Calculated properties

According to r2SCAN meta-GGA, a bismuth atom occupying a tin lattice site (Bi_Sn) (site 1 of 5) in Ge₁₁Sn₅ (space group No. 8) (1 out of 15) (remark: doubtful) has a DOS near E_F (about ±0.4 eV) of 0.139 states/eV per atom.
At the r2SCAN meta-GGA level, CoFeSi₂Sr (space group No. 119) shows an elastic constant C33 of 81.48 GPa, an elastic constant C44 of 73.32 GPa, a Poisson's ratio (Hill) of 0.162, a longitudinal sound velocity v_l (polycrystalline) of 5.759 km s⁻¹, a polycrystalline shear wave velocity of 3.656 km s⁻¹ and an elastic Debye temperature θ_D of 468.1 K.
According to optB86b-vdW, Sb substituting for Si (site 2 of 3) in Fe11Si5 (space group Pm-3m) (1 in 10) has a DOS near E_F (about ±0.4 eV) of 0.802 states/eV per atom, a total spin moment per cell of 25.25 μB and a maximum spin magnetic moment on a single atom of 2.579 μB.
At the HSE06 hybrid DFT level, the (001) facet of GeSn (space group No. 51) (6.2 Å thick hydrogen-passivated film) (remark: doubtful: it includes the strain energy of another functional's geometry) shows a surface energy γ relative to the bulk crystal and gas-phase H₂ of 0.801 J m-2.
At the r2SCAN meta-GGA level, a neutral Zr-on-Hf antisite in Hf3Zr3IrSb2 (space group P31m) (27-atom cell) shows an average outward displacement of the defect's nearest neighbors of 0.000 Å and a largest displacement magnitude among host-lattice atoms of 0.014 Å.
At the DFT (PBEsol) level, Co₃Si₂ (space group No. 164) shows a DOS near E_F (about ±0.2 eV) of 0.393 states/eV per atom.
At the HSE03 level, a (100) thin film of AgGaSc (~9 Å thick ({11-20} of the parent hexagonal lattice), outermost Ag replaced by Pd) shows a computed E_gap of 0.00 eV.
According to DFT (PBEsol), CuGa₂Ni₃Zr₂ (space group No. 156) has a min. optical phonon freq. at Γ (imag. as negative) of 107.6 cm⁻¹.
According to HSE06 hybrid DFT, a nickel atom occupying an aluminum lattice site (Ni_Al) (next to 10 Al) in Al₁₁LaMn (space group No. 2) (1 out of 22) has a ΔE_sub of -1.78 eV.
At the r2SCAN+D3(BJ)-ATM level, P substituting for Se (site 5 of 8) in ZrSn4S2Se8 (space group P3m1) (1 in 24) (remark: doubtful: it includes the strain energy of another functional's geometry) shows a ΔE_sub of 2.08 eV.
According to r2SCAN+D3(BJ)-ATM, the (112̄0) facet of InMg₂N (space group No. 166) (9.6 Å thick) has a vacuum work function of 3.83 eV.
According to HSE06 hybrid DFT, the (10-10) surface of La4AsTe3 (space group R-3m) (3.8 Å film) has a computed E_gap of 0.00 eV.